DFT results

| formula | space group | functional | V/N [Å^3/atom] |
|---|---|---|---|
| Au2SiP2 | Cmcm | PET-OMat-S (machine-learned potential) | 20.0 |